tetragonal Cd2HgSeTe2 in I-4m2 was studied in revPBE+D3(BJ), where its formation energy equals -0.3 eV atom⁻¹.